{"formula": "hexagonal B₂BaLaPd₈", "sg": "No. 191", "xc": "r2SCAN", "C_abs/V of a small sphere in water (400–700 nm) [μm²/μm³]": 16, "C_abs/V of a small sphere in water (700–1350 nm) [μm²/μm³]": 6.5}
{"formula": "rhombohedral Au₃CuMg₄", "sg": "No. 166", "xc": "r2SCAN", "C_abs/V of a small sphere in water (400–700 nm) [μm²/μm³]": 8.8, "C_abs/V of a small sphere in water (700–1350 nm) [μm²/μm³]": 2.3}
{"formula": "tetragonal FeGeNi₂", "sg": "No. 123", "xc": "r2SCAN", "C_abs/V of a small sphere in water (400–700 nm) [μm²/μm³]": 13, "C_abs/V of a small sphere in water (700–1350 nm) [μm²/μm³]": 3.0}
{"formula": "Pd8As2S", "sg": "C2/m", "xc": "r2SCAN", "C_abs/V of a small sphere in water (400–700 nm) [μm²/μm³]": 17, "C_abs/V of a small sphere in water (700–1350 nm) [μm²/μm³]": 5.6}
{"formula": "hexagonal Ca₃N", "sg": "No. 193", "xc": "r²SCAN+rVV10", "C_abs/V of a small sphere in water (400–700 nm) [μm²/μm³]": 37, "C_abs/V of a small sphere in water (700–1350 nm) [μm²/μm³]": 25}
{"formula": "orthorhombic CaNi₅Si₃", "sg": "No. 63", "xc": "r2SCAN", "C_abs/V of a small sphere in water (400–700 nm) [μm²/μm³]": 21, "C_abs/V of a small sphere in water (700–1350 nm) [μm²/μm³]": 5.0}
{"formula": "cubic GdHg", "sg": "No. 221", "xc": "r2SCAN", "C_abs/V of a small sphere in water (400–700 nm) [μm²/μm³]": 22, "C_abs/V of a small sphere in water (700–1350 nm) [μm²/μm³]": 5.7}
{"formula": "monoclinic AsLa₄Se₂Te", "sg": "No. 10", "xc": "r²SCAN+rVV10", "C_abs/V of a small sphere in water (400–700 nm) [μm²/μm³]": 13, "C_abs/V of a small sphere in water (700–1350 nm) [μm²/μm³]": 26}